Formula, Space group, System, Functional, Remark, Ionization potential [eV]
P2PdS6, C2, "freestanding sheet, 3-layer", r2SCAN+D3(BJ), -, 6.39
Br5Cs2FRe, I4mm, "(100) slab, 3.7-Å-thick slab", DFT (PBEsol), not the ground state, 5.08
HfO4Sn, -, "film with its surfaces parallel to the (001) planes, ~10 Å thick, indexed on the ordered crystal's axes, outermost O replaced by Se", DFT (PBEsol), -, 6.37
Cu2HgGeS3Se, Cm, "(010) surface, 3.9 Å film", DFT (PBEsol), -, 5.80
GeSi3, Pmmn, "(001) slab, slab thickness 5.5 Å, H-passivated", EV93, -, 5.09
Mg2SeTe, R3m, "(11-20) slab, 10.9-Å-thick slab", r2SCAN meta-GGA, -, 6.00
MgPb3S4, R-3m, "(10-10) surface, 5.8 Å film", DFT (PBEsol), -, 4.65
HfMg2O4, C2/m, "(100) slab, 5.3-Å-thick slab", mTASK, -, 6.03
Cl4HNa5, I4/mmm, "(100) slab, 7.8-Å-thick slab", WC, -, 4.97
AsNSr2Zn, P21/m, "(010) slab, 4.0-Å-thick slab", r2SCAN meta-GGA, -, 3.10
HfSe3Tl2, P21/m, "freestanding sheet, thickness 1 layer", r2SCAN+rVV10, -, 4.25
Hg2MgSSe2, Cmc21, "(110) slab, 12.6-Å-thick slab", HSE06 hybrid DFT, -, 6.17
tetragonal silver tantalate, -, "(100) slab, 8.3-Å-thick slab", mTASK, -, 5.69
Ag2Se3Sn, Imm2, "(010) slab, 6.3-Å-thick slab", HSE06 hybrid DFT, -, 5.68
Li2ZrF6, P-31m, "(10-11) surface, 6.3 Å film", r2SCAN meta-GGA, -, 10.32
O4SiSn, Cmmm, "(010) slab, 9.7-Å-thick slab", HSE06@PBE, -, 8.29
O4SbSc, P21/c, "(001) slab, 13.2-Å-thick slab", DFT-LDA, -, 7.10
O3-NaCoO2, R-3m, "(11-20) surface, 5.8 Å film", LDA+U, -, 4.79
As2F12Mn, -, "neutral fluorine vacancy defect (site 2 of 6) in a sheet, simulation box of 45 atoms", HSE06 hybrid DFT, doubtful, 8.72
K2MnHgCl6, P-1, "(110) surface, 3.6 Å film", GAM, not the ground state, 5.34
AgCrTe2, R-3m, "(11-20) slab, 7.9-Å-thick slab", r2SCAN meta-GGA, -, 5.15
sodium hydride, Fm-3m, "(001) slab, 11.9-Å-thick slab", r2SCAN+D3(BJ), -, 4.40
Ga4InP4Sb, Imm2, "(100) slab, 4.0-Å-thick slab", WC, -, 5.37
InSeTl, C2/m, "(100) slab, 5.4-Å-thick slab", HSE06 hybrid DFT, -, 4.49